Calculated properties

Within RPBE at r2SCAN's lattice, an oxygen–tellurium defect pair (O<sub>i</sub>–Te<sub>Si</sub>) in c-Si (charge 0, Cs symmetry, local vibrational mode: the highest of 2, an asymmetric Si-O-Si stretch) is found to have a harmonic wavenumber for a supercell of 64 lattice sites with single-k-point sampling of 1048 1/cm.

Within rev-vdW-DF2, the band of the O-C stretch of CH3 bonded to O (the lower in wavenumber of 2 such; 2 modes per cell) at the reacting site after the step O-H* + Hf(OMe)4 → O-Hf(OMe)3* + MeOH on hydroxylated monoclinic HfO<sub>2</sub>(-111) slab carrying 2.3 bridging and 2.3 terminal OH groups per square nanometer (A<sub>cell</sub> = 1.3 nm²) (remark: such values missed their lab check in r2SCAN+rVV10; the product may have lower forms) is found to have a harmonic freq. (intensity-weighted avg.) of 1016 1/cm.

Within rev-vdW-DF2, the band of the Si-O stretch of OH bonded to Si (mixed with the motion of the slab's own bonds; the lower in wavenumber of 2 such; one mode per cell) at the reacting site before the step O-Hf(C5H5)(NMe2)2* → O-HfH(C5H5)(NMe2)* + MeN=CH2 (earlier: HfCp(NMe2)3 binds at O-H and loses NMe2 as HNMe2) on OH-terminated α-cristobalite SiO<sub>2</sub>(101) with 4.9 single Si-OH groups per nm² (A<sub>cell</sub> = 1.6 nm²) (remark: such values missed their lab check in r2SCAN+rVV10) is found to have a harmonic frequency ω of 876 1/cm.

Within rev-vdW-DF2, the band of the symmetric N-C stretch of CH3 bonded to N (mixed with the rock of CH3 bonded to N; 3 modes per cell) at the reacting site after the step Ge-H* + Hf(NMe2)4 → Ge-Hf(NMe2)3* + HNMe2 on Ge(100)-(2×1)-H phase with all dimers doubly occupied as H–Ge–Ge–H (A<sub>cell</sub> = 1.3 nm²) (remark: the product may have lower forms) is found to have a harmonic freq. (intensity-weighted avg.) of 935 1/cm.

The band of the antisymmetric Mg-F stretch of F bonded to three Mg (mixed with the motion of the slab's own bonds; 15 modes per cell) on fluorinated MgO(111), with 13.1 bridging F per nm² (A<sub>cell</sub> = 0.9 nm²) was studied in rev-vdW-DF2 (remark: such values missed their lab check in r2SCAN+rVV10), where its harmonic freq. (intensity-weighted avg.) equals 403 1/cm.

Within PBEsol at r2SCAN's lattice, a hydrogen–calcium defect pair (H<sub>i</sub>–Ca<sub>Al</sub>) in sapphire (Al<sub>2</sub>O<sub>3</sub>) (charge +1, C1 symmetry, local vibrational mode: the highest of 3, mainly a stretch of O-H) (remark: rough, as the stretch pulls hard on its neighbours) is found to have a harmonic frequency ω of 2823 1/cm.

A gain peak (mostly the O-H stretch of OH bonded to Ga) in the infrared difference spectrum (after less before, reacting groups only, field normal to the surface, 20 cm-1 line width) of the step H2O(g) → OH* + H* (at two bonded surface atoms (bare Ga and bare N)) on clean GaN(10-10) (A<sub>cell</sub> = 1.3 nm²) was studied in r2SCAN+rVV10 (remark: the product may have lower forms), where its harmonic frequency ω equals 3751 1/cm.

Within ωB97X-D3(BJ), gaseous La(SH)⁻ (doublet, anion of: (sulfanyl)lanthanum) is found to have a harmonic wave number ν̃ of vibration 1 of 3 in order of increasing energy of 270 1/cm, a harmonic wave number ν̃ of vibration 2 of 3 in order of increasing energy of 379 1/cm and a harmonic wave number ν̃ of vibration 3 of 3 in order of increasing energy of 2660 1/cm.

Within r²SCAN, Si on Hf's site next to a vacancy of Zr in HfZrO4 (Pc) (polar orthorhombic phase, Hf and Zr in alternate (001) planes, charge -4, C1 symmetry, local vibrational mode: the 2nd highest of 4, mainly a stretch of O-Si) (remark: its lab check passed, but had no case like this) is found to have a harmonic frequency ω of 897 1/cm, a harmonic frequency with the defect's ²⁸Si replaced by ³⁰Si of 888 1/cm and a harmonic wavenumber after ¹⁶O → ¹⁸O isotopic substitution of one oxygen atom 1.63 Å from the defect's silicon of 873 1/cm.

The band of the antisymmetric C-H stretch of CH2 bonded to two C (mixed with the antisymmetric C-H stretch of CH2 bonded to C and Si; antisymmetric C-H stretch of CH3 bonded to C; one mode per cell) at the reacting site after the step N-H* + Si(nPr)Cl3 → N-Si(nPr)Cl2* + HCl on β-Si3N4(0001) with 6.0 NH2 and 6.0 NH per nm² (1.5 nm² cell) was studied in rev-vdW-DF2 (remark: such values missed their lab check in r2SCAN+rVV10; the product may have lower forms), where its harmonic frequency ω equals 2978 1/cm.

A nitrogen–phosphorus defect pair (N<sub>i</sub>–P<sub>Si</sub>) in 4H-SiC (P6<sub>3</sub>mc, no. 186) (4H polytype, charge 0, Cs symmetry, local vibrational mode: the 2nd highest of 3) was studied in HSE06 at r2SCAN's lattice (remark: may lie within the host's longitudinal optical band), where its harmonic frequency ω equals 1014 1/cm.

Within GGA-PBEsol, the band of the C-H stretch of CH bonded to three C (one mode per cell) at the reacting site before the step C-H* + HfCl4 → C-HfCl3* + HCl on diamond (111) slab with every top-layer C capped by a single H (A<sub>cell</sub> = 0.9 nm²) is found to have a harmonic frequency ω of 2860 1/cm.

The band of the Ru-O stretch of O bonded to Mo and Ru (one mode per cell) at the reacting site after the step MoO2Cl2 → MoOCl2* + O* on bare ruthenium (0001) substrate (A<sub>cell</sub> = 1.0 nm²) was studied in r2SCAN+rVV10 (remark: such values missed their lab check in r2SCAN+rVV10; the product may have lower forms), where its harmonic frequency ω equals 367 1/cm.